Calculated properties

Calculations on the reaction Si-O + NH3 → Si-NH2 + H-O of one molecule with one Si-O bond in a-MgSiO₃ (at one 1.62 Å bond picked as typical, with the attacked Si bonded to 4 O, and the leaving O to 1 Si and 3 Mg at angles of 80°, 128° and 139° to the bond, in the product) with r²SCAN+rVV10 (remark: a learned potential made the glass; other bonds change too) yield a Bader charge of the attacked Si of 3.20 e, a Bader charge of the leaving O of -1.42 e, a Bader charge of the molecule's N of -1.76 e and a Bader charge of the transferred H of 0.59 e.
Calculations on a substitutional P impurity at the O site (P_O) in β-Ga₂O₃ (3-coordinated O site shared by two Ga tetrahedra, net charge +1, phosphorus shifted off the lattice site, phonon–carrier scattering omitted, N_defect = 1×10^20 cm^-3) with HSE06 (partly with r²SCAN force constants) + T-matrix and Boltzmann transport (remark: the same calculation in r2SCAN missed its lab check on dopants that give free carriers; the defect's scattering is probably a little low) yield a mean phonon-defect scattering rate (1.5 THz) of 2.4 ns⁻¹, a mean phonon-defect scattering rate (2 THz) of 14 ns⁻¹, a mean phonon-defect scattering rate (3 THz) of 100 ns⁻¹, a mean phonon-defect scattering rate (4 THz) of 120 ns⁻¹ and a mean phonon-defect scattering rate (6 THz) of 100 ns⁻¹.
With HSE06 on r²SCAN+rVV10 geometries, we obtain for Zn₀.₆₇Mg₀.₃₃O in the flat-layer P6_3/mmc-type hexagonal structure (planarity imposed), cation sites 2.08% occupied by Ge and 2.08% vacant for charge neutrality (zero stress, one Zn₃₀Mg₁₆GeO₄₈ special quasirandom structure (SQS)) (remark: this method missed its lab check) a computed band gap (counting any defect levels) of 3.0 eV.
With B2GP-PLYP-D3(BJ)//ωB97X-D3(BJ), we obtain for the gas-phase ion-pair formation e⁻ + YMe3 → YMe2⁺ + CH3⁻ + e⁻ (remark: not checked against measurements) a thermochemical threshold energy at 0 K of 8.50 eV.
Calculations on GeCl4 adsorbed on pristine Si(100) with tilted dimers in a p(2×2) arrangement (1.18 nm² supercell) with rev-vdW-DF2//r²SCAN+rVV10 (remark: this method missed its lab check on desorption; a lower, reacted state exists) yield a molecular adsorption energy (negative if bound) of -0.46 eV.
Calculations on the transition state in the aqueous cleavage of the Hf-N bond of Hf(OH)3-NHHf(OH)3 (a cluster model of the oxidised surface of a nitride of Hf) by water (3 further explicit waters, in pure water, hydrolysis; at this point: Hf-N breaks) with B3LYP-D4/C-PCM yield a Hf-N distance (bond to the leaving group) of 3.402 Å and a magnitude of the imaginary frequency of 96 cm-1.
Calculations on cyclo[C(CHCH₂)CHCHCHCHCH]* + O* → cyclo[C(CHCH)CHCHCHCHCH]* + OH* on Ru(0001) with r²SCAN+rVV10//rev-vdW-DF2 (remark: the same calculation in rev-vdW-DF2 missed its lab check) yield an activation barrier from the separately adsorbed reactants of 1.67 eV.
With r²SCAN+rVV10, we obtain for polar orthorhombic (Pca21) Hf₀.₅Zr₀.₅O₂ with Gd on 12.5% of the cation sites and Nb on 12.5% of the cation sites (zero stress, one Hf₁₂Zr₁₂Gd₄Nb₄O₆₄ special quasirandom structure (SQS)) a mean static permittivity (at fixed strain) of 26.2, a static permittivity along the long axis a (at fixed strain) of 22.0, a static permittivity along b (at fixed strain) of 28.3 and a static permittivity along the polar axis c (at fixed strain) of 28.2.
Calculations on the reaction CHNH* → CH* + NH* on Si/Ti-terminated C54-TiSi2(131) (axes a < b < c) with rev-vdW-DF2 (remark: not checked against measurements) yield a reaction energy (each species adsorbed separately) of -1.01 eV.
Calculations on cyclo-C(CHC)CHCHCHCH adsorbed on Mo(110) with rev-vdW-DF2 yield a net Bader charge on the adsorbate of -1.87 e, a work function change on adsorption (one adsorbate per 1.12 nm²) of -0.59 eV and a highest harmonic wavenumber of the adsorbate of 3081 cm-1.
With ωB97M(2)//PBE0-D3(BJ), we obtain for the gas-phase reaction [Y(OEt)3]2 → 2 Y(OEt)3 (remark: not checked against measurements) a dissociation enthalpy at 298 K of 275.7 kJ/mol.
Calculations on the gas-phase dissociative electron attachment e⁻ + Ru(MeCp)(NH2) → Ru(MeCp)⁻ + NH2 with ωB97M-V//ωB97X-D3(BJ) (remark: not checked against measurements; a ground state's spin is unsure) yield a thermochemical threshold energy at 0 K of 3.58 eV.
Calculations on gaseous ScCl with PBE0-D3(BJ) (remark: a ground state's spin is unsure) yield a Sc-Cl distance (centre to ligand) of 2.251 Å, an intrinsic atomic orbital charge on the central Sc of 0.44 e and a Bader charge on the central Sc of 0.71 e.
With CCSD(T)//ωB97X-D3(BJ), we obtain for the gas-phase dissociation ZnMeCl → ZnCl + CH3 (remark: not checked against measurements) a bond dissociation energy at 0 K of 3.30 eV.
With ωB97M-V//ωB97X-D3(BJ), we obtain for gaseous Mo(O2CH)2⁻ (sextet, rearranged, anion of: bis(formato)molybdenum) (remark: a ground state's spin is unsure) an electronic energy of the quartet relative to the sextet of 0.04 eV.
With r2SCAN, we obtain for Mg-Hf co-doped wurtzite GaN with 16.7% Mg and 16.7% Hf on the cation sites ((0001)-oriented film at +2% biaxial strain, single Ga₃₂Mg₈Hf₈N₄₈ special quasirandom structure) (remark: not checked against measurements) a longitudinal sound speed along c at open circuit of 6.29 km/s.
With r²SCAN-D4//ωB97X-D3(BJ), we obtain for the gas-phase dissociative electron attachment e⁻ + CNMe → CN⁻ + CH3 (parent molecule: methyl isocyanide) (remark: not checked against measurements) a thermochemical threshold energy at 0 K of 0.23 eV.
Calculations on the Σ83 (735)[11-2] symmetric tilt grain boundary in rock-salt TiN with PBEsol (remark: not checked against measurements) yield a grain boundary energy of 2.641 J/m².
With LAK + Boltzmann transport with a constant mean free path, we obtain for Sr₅Al₉ [R-3m, #166] (r2SCAN lattice parameters and atomic positions) (remark: the same calculation in r2SCAN missed its lab check; so anisotropic that a polycrystal's value can lie far from the mean) an ordinary weak-field Hall coefficient at 295 K (negative if electron-like) (field along a) of 7.71 ×10⁻¹⁰ m³/C, an ordinary weak-field Hall coefficient at 295 K (negative if electron-like) (field along c) of 3.46 ×10⁻¹⁰ m³/C and an ordinary weak-field Hall coefficient at 295 K (negative if electron-like) (averaged over directions) of 6.29 ×10⁻¹⁰ m³/C.
With r²SCAN with spin–orbit coupling, we obtain for Y₃Ge₄ [Cmcm, #63] (r2SCAN-optimized geometry with lattice parameters a < b < c) a mean Fermi velocity of 5.53 ×10⁵ m/s.
Calculations on germanium-doped silicon (Fd-3m) with a substitutional dopant concentration of 3.9×10²⁰ cm⁻³ (0.781 at.%) (periodic dopants in charge state q = 0, undoped lattice parameters from r2SCAN, w/o SOC) with LAK on r²SCAN geometries (remark: not checked against measurements) yield a number of free carriers per dopant in the host's bands of 0.00.
With r²SCAN-D4//ωB97X-D3(BJ), we obtain for the gas-phase dissociative ionization e⁻ + Pt(MeCp)Me → PtMe⁺ + MeCp + 2 e⁻ (remark: not checked against measurements; a ground state's spin is unsure; lacks the spin-orbit correction) a thermochemical threshold energy at 0 K of 11.56 eV.
With HSE06 on r²SCAN geometries, we obtain for an O atom (bonded to 1 In, 1 Ga and 1 Zn; 3.03 Å from the defect) at an O vacancy (charge 0; the missing O was bonded to 1 In and 3 Zn; nearest metals Zn at 1.6 Å, Zn at 1.8 Å, In at 1.9 Å, Zn at 2.5 Å and Ga at 3.3 Å) in amorphous InGaZnO4 (remark: such values missed their lab check; a learned potential made the glass) a quadrupole coupling C_Q of ¹⁷O of 4.99 MHz.
Calculations on carbon trapped by the aluminum vacancy in NiAl [Pm-3m, #221] with PBEsol on rescaled r²SCAN geometries (remark: not checked against measurements; the lone vacancy reconstructs, with one Ni atom moved from its own site to a site of Al) yield a log10 of the vacancies per host atom needed to trap half of the C (100 °C) of -17.9, a log10 of the vacancies per host atom needed to trap half of the C (400 °C) of -10.0 and a log10 of the vacancies per host atom needed to trap half of the C (800 °C) of -6.3.